Computed values

YTiRu₂ (P4/mmm); HSE06 (remark: without LO-TO splitting); highest optical phonon frequency at Γ 315 cm-1
ordered BeS₀.₂Te₀.₈ (R3m); r²SCAN (remark: without LO-TO splitting); highest optical phonon frequency at Γ 586 cm-1
CaAuGe (P6̄m2); HSE06 (remark: without LO-TO splitting); highest optical phonon frequency at Γ 197 cm-1
VHfTaC₃ (Imm2); PBEsol (remark: without LO-TO splitting); highest optical phonon frequency at Γ 706 cm-1